Simulation summary

Mn3CoSb5 (P63/mmc) | r2SCAN+rVV10 | highest magnetic moment on any atom 4.05 μ_B | magnetisation μ0M 0.76 T | Fermi-level spin polarization magnitude 24 % | energy of the lowest non-ferromagnetic order relative to the ferromagnetic state 15 meV per magnetic atom
Rb2MgSnTe4 (I-42m) | r2SCAN+rVV10 | E_form -0.9 eV atom⁻¹